We ran DFT (r2SCAN) on cleavage on the (110) plane of CuAu (P4/mmm) (L10 structure) (remark: this method missed its lab check; leaves out plastic flow and lattice trapping) and found that its lowest mode-I Griffith critical stress intensity K_G among all crack-front directions is 0.425 MPa m^0.5 and its Griffith K_Ic for the toughest crack-front direction is 0.514 MPa m^0.5.